Al4SbAs3 [P-43m]
functional: MACE-MPA-0 (machine-learned potential)
longitudinal speed of sound in a polycrystal: 5.391 km/s
transverse speed of sound in a polycrystal: 2.825 km/s
elastic Debye temperature: 322.9 K

orthorhombic Al2B4NP5 [C222]
functional: MACE-MPA-0 (machine-learned potential)
longitudinal speed of sound in a polycrystal: 8.409 km/s
transverse speed of sound in a polycrystal: 4.612 km/s
elastic Debye temperature: 650.3 K